compound & space group & system & functional & result & experiment \\
\hline
α-ThSi2-type LaGe2 & I41/amd & - & r2SCAN & ρ 6.52 g/cm³; signed distance to the hull of all other phases (positive above) 16 meV atom⁻¹; crystal binding energy relative to isolated atoms 4.64 eV atom⁻¹; electronic DOS g(E$_{F}$) 0.39 per eV per atom & density 7.059 g/cm³ (α-ThSi2 type, pycnometric) \\
Sc$_{4}$Ag$_{2}$O & I4/mmm & NM calculation & r2SCAN & ρ 5.19 g/cm³; crystal binding energy relative to isolated atoms 4.51 eV atom⁻¹; electronic DOS g(E$_{F}$) 1.294 per eV per atom & - \\
Al2VO5 & Cmcm & - & r2SCAN+rVV10 & ρ 3.85 g/cm³; signed distance to the hull of all other phases (positive above) 58 meV atom⁻¹; crystal binding energy relative to isolated atoms 6.39 eV atom⁻¹ & - \\
Sr$_{2}$CuF$_{6}$ & Cmce & - & r2SCAN+U+rVV10 & ρ 4.44 g/cm³; signed distance to the hull of all other phases (positive above) 3 meV atom⁻¹ & Sr2CuF6 (P-4b2): density 4.36 g/cm³ (X-ray density, X-ray powder diffraction) \\
Sn$_{3}$Se$_{4}$ & Cmmm & - & r2SCAN+rVV10 & ρ 5.81 g/cm³; signed distance to the hull of all other phases (positive above) 60 meV atom⁻¹; crystal binding energy relative to isolated atoms 3.41 eV atom⁻¹; electronic DOS g(E$_{F}$) 0.37 per eV per atom & - \\
MgNi$_{2}$O$_{4}$ & I4$_{1}$/amd & - & r2SCAN+U & ρ 4.90 g/cm³; signed distance to the hull of all other phases (positive above) 37 meV atom⁻¹ & - \\
YCo$_{3}$GeB & P6/mmm & - & r2SCAN & ρ 7.77 g/cm³; signed distance to the hull of all other phases (positive above) 26 meV atom⁻¹; crystal binding energy relative to isolated atoms 5.15 eV atom⁻¹; electronic DOS g(E$_{F}$) 0.32 per eV per atom & - \\
TlBi2F7 & Cmmm & - & r2SCAN+rVV10 & ρ 6.72 g/cm³; signed distance to the hull of all other phases (positive above) 76 meV atom⁻¹; crystal binding energy relative to isolated atoms 3.82 eV atom⁻¹ & - \\